Simulation summary

a-In-Ga-O (cation ratio In:Ga = 1:2), O atom (bonded to 3 Ga at 1.84 to 1.96 Å), defect-free quenched configuration #8 by r²SCAN with semicore states (remark: such values missed their lab check; a learned potential made the glass) => C_Q (e²qQ/h) of ¹⁷O 6.02 MHz